We ran HSEsol on Sr3AsN in Pnma and found that its calculated minimum vertical gap between the valence and conduction bands is 1.60 eV, its density ρ is 4.58 g/cm^3 and its signed distance to the hull of all other phases (positive above) is -87 meV/atom.

When PaCsS$_{3}$ in Pm$\bar{3}$m, cubic is calculated with HSE, the calculated minimum vertical gap between the valence and conduction bands is 2.09 eV.